rev-vdW-DF2//r²SCAN+rVV10 gives the reaction GeH4(g) → GeH3* + H* (dissociative adsorption) at the two atoms of one dimer (bare Si and bare Si) on clean Si(001)-2×1 with a single Sn atom immediately beneath the site (periodic surface cell, 2.36 nm²) (remark: not checked against measurements) an adsorption energy prior to reaction, negative for binding of -0.36 eV and an energy of the product relative to the separated reactants of -2.14 eV.
scalar-relativistic ωB97M-V predicts that a free pair of neutral aluminum and scandium atoms (most stable electronic state found within the spin-unrestricted approach) (remark: unlike r2SCAN's) has a N↑ − N↓ at 1.1 Å separation of 0.00, a N↑ − N↓ at 1.8 Å separation of 0.00 and a N↑ − N↓ at 2 Å separation of 4.